Computed values

surface decomposition of Ru(C₆H₆)(1,3-cyclohexadiene)* to Ru(cyclo[CCHCHCHCHCH])(1,3-cyclohexadiene)* + H* on Ru(101̄5) bearing 5.9 CO per nm², 1.69 nm² cell, chd: 1,3-cyclohexadiene / optB88-vdW//rev-vdW-DF2 (remark: the same calculation in rev-vdW-DF2 missed its lab check on clean surfaces' barriers; an adsorbate's ring lies on the surface, and has nearly left its metal) / forward barrier E_a,fwd, referenced to the adsorbed reactant: 0.65 eV
the reaction (CH3)3CNH2* → CH3C(CH2)(CH3)NH2* + H* on Ir(111) precovered with 3.1 acac per nm², 1.61 nm² cell, acac: acetylacetonate / r²SCAN+rVV10//rev-vdW-DF2 (remark: the same calculation in rev-vdW-DF2 missed its lab check on clean surfaces' barriers; the layer rearranges into a higher form than its reference, and a lower one may exist; the layer has a lower arrangement that the search missed; the search may have missed a lower arrangement of the layer) / forward barrier E_a,fwd, referenced to the adsorbed reactant: 0.56 eV
reaction Rh(acac)(cod)* → Rh(cyclo[CH2CH2CHCHCH2CHCHCH])(acac)* + H* on Rh(100), acac: acetylacetonate, cod: 1,5-cyclooctadiene / RPBE//rev-vdW-DF2 / forward barrier E_a,fwd, referenced to the adsorbed reactant: 0.79 eV / apparent activation barrier, referenced to the gas-phase reactant: 0.81 eV
surface reaction MoBr₄_ads → MoBr₃_ads + Br_ads on Mo(110) with 14.3 × 10¹⁴ cm⁻² of preadsorbed Zn, 1.12 nm² cell / optB88-vdW//rev-vdW-DF2 (remark: the same calculation in rev-vdW-DF2 missed its lab check on clean surfaces' barriers) / forward barrier E_a,fwd, referenced to the adsorbed reactant: 0.51 eV / apparent activation barrier, referenced to the gas-phase reactant: -1.98 eV
the reaction Al(acac)(CH3)* → Al(CH3)* + acac* on Al-terminated NiAl(100), acac: acetylacetonate / optB88-vdW//rev-vdW-DF2 (remark: the same calculation in rev-vdW-DF2 missed its lab check) / forward barrier E_a,fwd, referenced to the adsorbed reactant: 1.05 eV